Within rev-vdW-DF2, the dissociation of adsorbed SiH4 into adsorbed SiH3 and H on F-covered, Si-terminated tetragonal WSi2(112) (16.9 F nm⁻²) (slab area 1.24 × 10⁻¹⁴ cm² per cell) (remark: the layer has a lower arrangement that the search missed; the surface itself rearranges; the layer rearranges into a higher form than its reference, and a lower one may exist; may include a further rebuilding of the surface) is found to have a silicon-hydrogen distance in the activated complex (bond being broken) of 2.12 angstrom, an imaginary frequency of the transition state (magnitude, rigid slab) of 708 cm^-1, a net charge on the adsorbate at the saddle point (Bader partitioning) of -0.11 e and a zero-point energy contribution to the forward activation barrier of -0.02 eV.
H loss from cyclo[C(CH2CH3)(SiH)CHCHCHCH]* to the surface, giving cyclo[C(CH2CH3)(Si)CHCHCHCH]* + H*, on Co/Si-terminated CoSi2(110) was studied in rev-vdW-DF2, where its silicon-hydrogen distance in the activated complex (bond being broken) equals 2.31 angstrom, its imaginary frequency of the transition state (magnitude, rigid slab) equals 328 cm^-1, its net charge on the adsorbate at the saddle point (Bader partitioning) equals 0.24 e and its zero-point energy contribution to the forward activation barrier equals -0.05 eV.
Within rev-vdW-DF2, the dissociation of adsorbed SiH2I2 into adsorbed SiHI2 and H on Br-covered, Si-terminated tetragonal MoSi2(112) (6.5 Br nm⁻²) (slab area 1.24 × 10⁻¹⁴ cm² per cell) (remark: the layer has a lower arrangement that the search missed; the surface itself rearranges; the layer rearranges into a higher form than its reference, and a lower one may exist) is found to have a silicon-hydrogen distance in the activated complex (bond being broken) of 2.03 angstrom, an imaginary frequency of the transition state (magnitude, rigid slab) of 535 cm^-1, a net charge on the adsorbate at the saddle point (Bader partitioning) of -0.31 e and a zero-point energy contribution to the forward activation barrier of -0.10 eV.